DFT results

We ran r2SCAN on AuLa3Pt8 (space group R3m) and found that its free-carrier plasma frequency is 3.45 eV, its rms band velocity at the Fermi level is 3.85 ×10⁵ m/s, its product of resistivity and mean free path is 17.3 ×10⁻¹⁶ Ω m², its smallest principal plasma frequency is 3.37 eV, its largest principal plasma frequency is 3.49 eV and its resistivity scaling figure of merit ρλ for the best axis is 16.2 ×10⁻¹⁶ Ω m².
When Mg2MoNi9 (space group R3m) is calculated with r2SCAN, the free-carrier plasma frequency is 2.68 eV, the rms band velocity at the Fermi level is 2.24 ×10⁵ m/s, the product of resistivity and mean free path is 18.9 ×10⁻¹⁶ Ω m², the smallest principal plasma frequency is 2.04 eV, the largest principal plasma frequency is 2.94 eV and the resistivity scaling figure of merit ρλ for the best axis is 16.3 ×10⁻¹⁶ Ω m².
We ran r²SCAN+rVV10 on MnSb2Y6 (space group P-62m) and found that its free-carrier plasma frequency is 1.66 eV, its rms band velocity at the Fermi level is 3.10 ×10⁵ m/s, its product of resistivity and mean free path is 57.0 ×10⁻¹⁶ Ω m², its smallest principal plasma frequency is 1.26 eV, its largest principal plasma frequency is 2.26 eV and its resistivity scaling figure of merit ρλ for the best axis is 31.1 ×10⁻¹⁶ Ω m².
When LaN2Ti (space group P4/nmm) is calculated with r2SCAN, the free-carrier plasma frequency is 3.63 eV, the rms band velocity at the Fermi level is 4.71 ×10⁵ m/s, the product of resistivity and mean free path is 18.0 ×10⁻¹⁶ Ω m², the smallest principal plasma frequency is 3.38 eV, the largest principal plasma frequency is 3.76 eV and the resistivity scaling figure of merit ρλ for the best axis is 16.9 ×10⁻¹⁶ Ω m².
We ran r2SCAN on Bi4Pd2Pt (space group R-3m) and found that its free-carrier plasma frequency is 6.15 eV, its rms band velocity at the Fermi level is 8.62 ×10⁵ m/s, its product of resistivity and mean free path is 12.0 ×10⁻¹⁶ Ω m², its smallest principal plasma frequency is 5.66 eV, its largest principal plasma frequency is 6.38 eV and its resistivity scaling figure of merit ρλ for the best axis is 11.1 ×10⁻¹⁶ Ω m².
When Sr2LaAg3 (space group Cmmm) is calculated with r2SCAN, the free-carrier plasma frequency is 3.48 eV, the rms band velocity at the Fermi level is 4.14 ×10⁵ m/s, the product of resistivity and mean free path is 18.3 ×10⁻¹⁶ Ω m², the smallest principal plasma frequency is 3.06 eV, the largest principal plasma frequency is 3.75 eV and the resistivity scaling figure of merit ρλ for the best axis is 16.1 ×10⁻¹⁶ Ω m².
When NbVFe2 (space group P4/mmm) is calculated with r2SCAN, the free-carrier plasma frequency is 4.93 eV, the rms band velocity at the Fermi level is 4.10 ×10⁵ m/s, the product of resistivity and mean free path is 8.81 ×10⁻¹⁶ Ω m², the smallest principal plasma frequency is 4.12 eV, the largest principal plasma frequency is 5.29 eV and the resistivity scaling figure of merit ρλ for the best axis is 7.75 ×10⁻¹⁶ Ω m².
We ran r2SCAN on Sc3CSbN (space group P-3m1) and found that its free-carrier plasma frequency is 4.02 eV, its rms band velocity at the Fermi level is 6.70 ×10⁵ m/s, its product of resistivity and mean free path is 24.5 ×10⁻¹⁶ Ω m², its smallest principal plasma frequency is 0.32 eV, its largest principal plasma frequency is 4.92 eV and its resistivity scaling figure of merit ρλ for the best axis is 16.4 ×10⁻¹⁶ Ω m².
We ran r2SCAN on Co3Ge (space group Fm-3m) and found that its free-carrier plasma frequency is 6.41 eV, its rms band velocity at the Fermi level is 4.85 ×10⁵ m/s, its product of resistivity and mean free path is 7.80 ×10⁻¹⁶ Ω m² and its transport spin polarisation is 75 %.
When Cu3Au-type MnPt3 is calculated with r2SCAN, the free-carrier plasma frequency is 6.06 eV, the rms band velocity at the Fermi level is 5.38 ×10⁵ m/s, the product of resistivity and mean free path is 7.94 ×10⁻¹⁶ Ω m² and the transport spin polarisation is 23 %.
When La2Ni3OsSi4 (space group P-4m2) is calculated with r2SCAN, the free-carrier plasma frequency is 3.57 eV, the rms band velocity at the Fermi level is 4.65 ×10⁵ m/s, the product of resistivity and mean free path is 18.5 ×10⁻¹⁶ Ω m², the smallest principal plasma frequency is 1.57 eV, the largest principal plasma frequency is 4.23 eV and the resistivity scaling figure of merit ρλ for the best axis is 13.2 ×10⁻¹⁶ Ω m².
When Bi2GaIn2 (space group Ibam) is calculated with r²SCAN+rVV10, the free-carrier plasma frequency is 6.44 eV, the rms band velocity at the Fermi level is 9.42 ×10⁵ m/s, the product of resistivity and mean free path is 12.0 ×10⁻¹⁶ Ω m², the smallest principal plasma frequency is 5.18 eV, the largest principal plasma frequency is 7.55 eV and the resistivity scaling figure of merit ρλ for the best axis is 9.27 ×10⁻¹⁶ Ω m².
We ran r2SCAN on SbSc8 (space group I4/mmm) and found that its free-carrier plasma frequency is 1.87 eV, its rms band velocity at the Fermi level is 1.67 ×10⁵ m/s, its product of resistivity and mean free path is 25.3 ×10⁻¹⁶ Ω m², its smallest principal plasma frequency is 1.75 eV, its largest principal plasma frequency is 2.09 eV and its resistivity scaling figure of merit ρλ for the best axis is 20.1 ×10⁻¹⁶ Ω m².
When Th2AuSi3 (space group P-6m2) is calculated with r2SCAN, the free-carrier plasma frequency is 4.11 eV, the rms band velocity at the Fermi level is 6.14 ×10⁵ m/s, the product of resistivity and mean free path is 19.2 ×10⁻¹⁶ Ω m², the smallest principal plasma frequency is 2.36 eV, the largest principal plasma frequency is 4.75 eV and the resistivity scaling figure of merit ρλ for the best axis is 15.0 ×10⁻¹⁶ Ω m².
We ran r²SCAN+rVV10 on SnTe5Y5 (space group C2/m) and found that its free-carrier plasma frequency is 2.53 eV, its rms band velocity at the Fermi level is 6.01 ×10⁵ m/s, its product of resistivity and mean free path is 46.9 ×10⁻¹⁶ Ω m², its smallest principal plasma frequency is 2.23 eV, its largest principal plasma frequency is 2.93 eV and its resistivity scaling figure of merit ρλ for the best axis is 36.0 ×10⁻¹⁶ Ω m².
We ran r2SCAN on RhRu5 (space group Amm2) and found that its free-carrier plasma frequency is 6.92 eV, its rms band velocity at the Fermi level is 5.79 ×10⁵ m/s, its product of resistivity and mean free path is 6.32 ×10⁻¹⁶ Ω m², its smallest principal plasma frequency is 5.80 eV, its largest principal plasma frequency is 7.77 eV and its resistivity scaling figure of merit ρλ for the best axis is 5.27 ×10⁻¹⁶ Ω m².
When Al2CoCuIr2Ti2 (space group P-4m2) is calculated with r2SCAN, the free-carrier plasma frequency is 3.52 eV, the rms band velocity at the Fermi level is 3.39 ×10⁵ m/s, the product of resistivity and mean free path is 14.1 ×10⁻¹⁶ Ω m², the smallest principal plasma frequency is 3.41 eV, the largest principal plasma frequency is 3.57 eV and the resistivity scaling figure of merit ρλ for the best axis is 13.8 ×10⁻¹⁶ Ω m².
When FeIr4Ru (space group Cmc2_1) is calculated with r2SCAN, the free-carrier plasma frequency is 4.41 eV, the rms band velocity at the Fermi level is 3.51 ×10⁵ m/s, the product of resistivity and mean free path is 10.6 ×10⁻¹⁶ Ω m², the smallest principal plasma frequency is 2.93 eV, the largest principal plasma frequency is 6.29 eV and the resistivity scaling figure of merit ρλ for the best axis is 5.79 ×10⁻¹⁶ Ω m².
We ran r2SCAN on Ga4Pd3PtY2 (space group P-4m2) and found that its free-carrier plasma frequency is 4.59 eV, its rms band velocity at the Fermi level is 4.92 ×10⁵ m/s, its product of resistivity and mean free path is 12.8 ×10⁻¹⁶ Ω m², its smallest principal plasma frequency is 3.31 eV, its largest principal plasma frequency is 5.11 eV and its resistivity scaling figure of merit ρλ for the best axis is 10.2 ×10⁻¹⁶ Ω m².
When AgNb2S4Se2 (space group C2/m) is calculated with r²SCAN+rVV10, the free-carrier plasma frequency is 2.18 eV, the rms band velocity at the Fermi level is 2.41 ×10⁵ m/s, the product of resistivity and mean free path is 31.2 ×10⁻¹⁶ Ω m², the smallest principal plasma frequency is 0.69 eV, the largest principal plasma frequency is 3.44 eV and the resistivity scaling figure of merit ρλ for the best axis is 14.3 ×10⁻¹⁶ Ω m².
We ran r2SCAN on Ag7MgSb2Zn2 (space group Cmmm) and found that its free-carrier plasma frequency is 5.15 eV, its rms band velocity at the Fermi level is 8.23 ×10⁵ m/s, its product of resistivity and mean free path is 16.0 ×10⁻¹⁶ Ω m², its smallest principal plasma frequency is 4.71 eV, its largest principal plasma frequency is 5.57 eV and its resistivity scaling figure of merit ρλ for the best axis is 13.9 ×10⁻¹⁶ Ω m².
When Ga3Mg2Rh2 (space group C2/m) is calculated with r2SCAN, the free-carrier plasma frequency is 4.63 eV, the rms band velocity at the Fermi level is 6.61 ×10⁵ m/s, the product of resistivity and mean free path is 16.0 ×10⁻¹⁶ Ω m², the smallest principal plasma frequency is 3.53 eV, the largest principal plasma frequency is 5.17 eV and the resistivity scaling figure of merit ρλ for the best axis is 13.2 ×10⁻¹⁶ Ω m².
We ran r2SCAN on Al3B10Mg2 (space group P6/mmm) and found that its free-carrier plasma frequency is 6.14 eV, its rms band velocity at the Fermi level is 12.2 ×10⁵ m/s, its product of resistivity and mean free path is 16.8 ×10⁻¹⁶ Ω m², its smallest principal plasma frequency is 4.59 eV, its largest principal plasma frequency is 6.78 eV and its resistivity scaling figure of merit ρλ for the best axis is 14.3 ×10⁻¹⁶ Ω m².
We ran r2SCAN on AlAu2BaGa (space group I-4m2) and found that its free-carrier plasma frequency is 5.18 eV, its rms band velocity at the Fermi level is 6.53 ×10⁵ m/s, its product of resistivity and mean free path is 13.1 ×10⁻¹⁶ Ω m², its smallest principal plasma frequency is 3.72 eV, its largest principal plasma frequency is 5.77 eV and its resistivity scaling figure of merit ρλ for the best axis is 10.6 ×10⁻¹⁶ Ω m².
When Pr6Mg23C (space group Fm-3m) is calculated with r2SCAN, the free-carrier plasma frequency is 1.69 eV, the rms band velocity at the Fermi level is 2.06 ×10⁵ m/s and the product of resistivity and mean free path is 40.7 ×10⁻¹⁶ Ω m².
We ran r2SCAN on SmZn3 (space group Pnma) and found that its free-carrier plasma frequency is 3.42 eV, its rms band velocity at the Fermi level is 4.21 ×10⁵ m/s, its product of resistivity and mean free path is 18.7 ×10⁻¹⁶ Ω m², its smallest principal plasma frequency is 3.27 eV, its largest principal plasma frequency is 3.54 eV and its resistivity scaling figure of merit ρλ for the best axis is 16.7 ×10⁻¹⁶ Ω m².
When SrAg2AlS4 (space group I222) is calculated with r2SCAN, the free-carrier plasma frequency is 2.08 eV, the rms band velocity at the Fermi level is 3.09 ×10⁵ m/s, the product of resistivity and mean free path is 39.7 ×10⁻¹⁶ Ω m², the smallest principal plasma frequency is 1.88 eV, the largest principal plasma frequency is 2.34 eV and the resistivity scaling figure of merit ρλ for the best axis is 32.0 ×10⁻¹⁶ Ω m².
We ran r2SCAN on Sr2Pd3Zn2 (space group C2/m) and found that its free-carrier plasma frequency is 4.62 eV, its rms band velocity at the Fermi level is 6.56 ×10⁵ m/s, its product of resistivity and mean free path is 15.8 ×10⁻¹⁶ Ω m², its smallest principal plasma frequency is 3.53 eV, its largest principal plasma frequency is 5.31 eV and its resistivity scaling figure of merit ρλ for the best axis is 12.8 ×10⁻¹⁶ Ω m².
We ran r2SCAN on Pd4PtAgAu2 (space group P4/mmm) and found that its free-carrier plasma frequency is 5.07 eV, its rms band velocity at the Fermi level is 4.40 ×10⁵ m/s, its product of resistivity and mean free path is 10.8 ×10⁻¹⁶ Ω m², its smallest principal plasma frequency is 4.86 eV, its largest principal plasma frequency is 5.18 eV and its resistivity scaling figure of merit ρλ for the best axis is 9.97 ×10⁻¹⁶ Ω m².
When Co5NiTi4 (space group P4/mmm) is calculated with r2SCAN, the free-carrier plasma frequency is 2.57 eV, the rms band velocity at the Fermi level is 2.52 ×10⁵ m/s, the product of resistivity and mean free path is 20.4 ×10⁻¹⁶ Ω m², the smallest principal plasma frequency is 1.79 eV, the largest principal plasma frequency is 2.88 eV and the resistivity scaling figure of merit ρλ for the best axis is 16.2 ×10⁻¹⁶ Ω m².
When Ag2GaS3 (space group Imm2) is calculated with r2SCAN, the free-carrier plasma frequency is 1.93 eV, the rms band velocity at the Fermi level is 2.58 ×10⁵ m/s, the product of resistivity and mean free path is 36.2 ×10⁻¹⁶ Ω m², the smallest principal plasma frequency is 1.53 eV, the largest principal plasma frequency is 2.40 eV and the resistivity scaling figure of merit ρλ for the best axis is 22.6 ×10⁻¹⁶ Ω m².
We ran r2SCAN on L12 MgAg3 (space group Pm-3m) and found that its free-carrier plasma frequency is 8.84 eV, its rms band velocity at the Fermi level is 13.7 ×10⁵ m/s and its product of resistivity and mean free path is 8.84 ×10⁻¹⁶ Ω m².